DFT results

compound & space group & theory & result \\
\hline
MoGaO4 & I41md & DFT-HSE06 & volume 11 Å³ per atom \\
Au$_4$ZnGe$_2$ & P4/mmm & DFT (LDA) & density of states within about 0.2 eV of the Fermi level 0.222 states/eV per atom \\
PtMn$_3$B$_2$ & Fmm2 & DFT-PBEsol & magnetic moment 0.7 μB per atom \\
Li$_2$CrOF$_5$ & Cm & revPBE0 & largest spin moment on one atom 1.407 μB \\